First-principles data

Task: estimate the r2SCAN+rVV10 result for Ag2GaSnTe4 (Fmm2).
Answer: average Bader volume of Ag 25.2 Å3, average Bader volume of Ga 18.5 Å3, average Bader volume of Sn 29.9 Å3 and average Bader volume of Te 40.1 Å3

Q: What does r2SCAN+rVV10 give for TlAgInBr5 (C2/c)?
A: The magnitude of the In quadrupole coupling constant is 55.8 MHz and the highest-frequency In NQR line is 9.26 MHz.

Q: What does DFT-HSE06 give for C10H24Br3HgN (P-1)?
A: The calculated bandgap is 3.98 eV.

Task: estimate the DFT-r2SCAN result for tetragonal Ce2 P1 S1 (I4$_{1}$/amd).
Answer: 450 nm reflectance 25 %, 550 nm reflectance 23 %, 633 nm reflectance 23 % and 650 nm reflectance 22 %

Q: What does r2SCAN+rVV10 give for Y4SiBiSe2 (P2/m)?
A: The per-atom electron population of the occupied Y(4d) states is 2.0, the per-atom electron population of the occupied Si(3p) states is 3.3, the occupied Si 3p band center relative to the Fermi level is -1.89 eV, the per-atom electron population of the occupied Bi(6s) states is 1.5, the occupied Bi 6s band center relative to the Fermi level is -11.39 eV and the per-atom electron population of the occupied Bi(6p) states is 3.8.

Q: What does GW (G₀W₀@r2SCAN) give for Dy2Zn(SO4)2(TeO3)2 (P-1) (remark: 4f levels left out)?
A: The calculated bandgap is 6.78 eV.

Task: estimate the DFT-r2SCAN result for rhombohedral Hf3 Pd4 (R$\bar{3}$).
Answer: unscreened Drude plasma energy 2.95 eV, unscreened plasma energy (minimum over polarisation directions) 2.62 eV, lowest volume plasmon energy E$_{p}$ 11.57 eV, plasmonic quality factor −ε$_{1}$/ε$_{2}$ at 633 nm 0.17, solar absorptance α$_{s}$ (opaque) 45 % and visible light transmission (VLT) through a 10 nm film 36 %

Task: estimate the DFT-r2SCAN result for Cs2MgGeO4 (Pc).
Answer: effective mass of holes in the b direction 3.2 m₀, m$_{h}$ at 6° to the (001) plane normal 4.5 m₀ and m* of holes at 6° from the a-axis 6.2 m₀

Task: estimate the DFT-r2SCAN result for the 121Sb nuclear gamma resonance (NGR) spectrum of tetragonal Ge2 La4 Sb1 (I$\bar{4}$2d).
Answer: δ$_{IS}$ (Sb, rel. to InSb) 1.19 mm/s, Sb quadrupole interaction eQV_zz -3.07 mm/s, electric field gradient V$_{zz}$ at Sb 7.00 ×10²¹ V/m² and η$_{Q}$(Sb) 0.00

Task: estimate the DFT-HSE06 result for monoclinic Au1 Cu1 Mg2 Sb2 (Pm).
Answer: calculated E$_{g}$ (with SOC) 0.00 eV

Q: What does DFT-r2SCAN give for BaPd5Ag7 (Imm2)?
A: The per-atom electron population of the occupied Ba(5p) states is 6.0, the occupied Ba 5p band center relative to the Fermi level is -13.40 eV, the per-atom electron population of the occupied Pd(4d) states is 9.5, the occupied Pd 4d band center relative to the Fermi level is -2.28 eV, the per-atom electron population of the occupied Ag(4d) states is 9.9 and the occupied Ag 4d band center relative to the Fermi level is -4.55 eV.

Task: estimate the DFT-r2SCAN result for monoclinic F4 Rh1 Tl1 (C2/c).
Answer: r²SCAN bandgap excluding SOC 1.16 eV

Task: estimate the DFT-r2SCAN result for La2Ir2Al (C2/c).
Answer: La 5d partial density of states at the Fermi level per eV per La atom 0.43, La 4f partial density of states at the Fermi level per eV per La atom 0.057, Ir 5d partial density of states at the Fermi level per eV per Ir atom 0.25 and Al 3p partial density of states at the Fermi level per eV per Al atom 0.37

Task: estimate the DFT-r2SCAN result for monoclinic Au2 Ba8 Ir1 Pd1 (P2/m).
Answer: electric field gradient V$_{zz}$ at Pd -4.12 ×10²¹ V/m², η$_{Q}$(Pd) 0.12, magnitude of the Pd quadrupole coupling constant 65.7 MHz and highest-frequency Pd NQR line 19.7 MHz

Task: estimate the r2SCAN+rVV10 result for KPdPu2Se4 (Cmcm).
Answer: average net Bader charge per K atom 0.81 e, average net Bader charge per Pd atom -0.11 e, average net Bader charge per Pu atom 1.71 e and average net Bader charge per Se atom -1.03 e

Q: What does DFT-r2SCAN give for orthorhombic Al5 Mg2 Pt3 (Cmc2$_{1}$)?
A: The spectral extent of optical hyperbolicity is 0.00 eV and the average imaginary part of the interband relative permittivity (800–2500 nm) is 56.